Calculated properties

1. SrCoO6Br (space group P312), -0.5% uniaxial strain along [0001]: r²SCAN avg. transverse strain εT 0.078 %
2. CsLi₂RhCl₆ (space group R3̄, rhombohedral): r²SCAN (remark: doubtful) average electron effective mass 3.06 m_e
3. Y₂TeSeH₂ (space group P6̄m2, hexagonal): LDA average electron effective mass 0.23 m_e
4. NBrCl (space group P1̄, triclinic): rVV10 cell volume per atom 26 A^3/atom
5. IrPtSi (space group F4̄3m, cubic): vdW-DF3-opt2 (remark: without LO-TO splitting) ω_max(Γ) 357 1/cm
6. Cu₂CdSnSeSTe₂ (space group Cm, monoclinic): PBEsol+D3(BJ) cell volume per atom 25 A^3/atom
7. LaLuZrGa₂ (space group F222, orthorhombic): PET-OMAD-S (machine-learned potential) cell volume per atom 24 A^3/atom
8. ScNbMoGa (space group P4mm, tetragonal), -0.5% biaxial strain in the (110) plane: r2SCAN-L cell volume per atom 18 A^3/atom
9. CrCuSi₂Te₆ (space group R3, rhombohedral): HSE06+D3(BJ) E_form -0.2 eV/atom
10. Pb₅Se₄Te (space group R3̄m, rhombohedral), -2% biaxial strain in the (0001) plane: HSE wavenumber of the lowest-lying optical phonon at the Brillouin zone centre (negative if imaginary) 16.44 1/cm
11. Rb₂CaCl₂I₂ (space group I4/mmm, tetragonal): r²SCAN cell volume per atom 38 A^3/atom
12. Fr₄AgAu₃S₄ (space group C2/m, monoclinic): HISS+SOC (remark: doubtful: it includes the strain energy of another functional's geometry) mixing energy relative to FrAgS and FrAuS in the Cmcm structure -0.841 meV/atom
13. Sc₂HfTe₄ (space group Cmmm, orthorhombic), +2% biaxial strain in the (001) plane: r²SCAN wavenumber of the lowest-lying optical phonon at the Brillouin zone centre (negative if imaginary) 27.79 1/cm
14. AuAl (space group P2₁3, cubic), on the lattice of PdAl: LDA N(E) within ~0.2 eV of EF 0.184 states/eV per atom
15. In₆NP₄As (space group P3m1, trigonal), at 0.5 GPa: r²SCAN volumetric strain -0.694 %
16. ScCo₂Ag (space group P4/mmm, tetragonal): r2SCAN+rVV10 net magnetization 0.5 μB/atom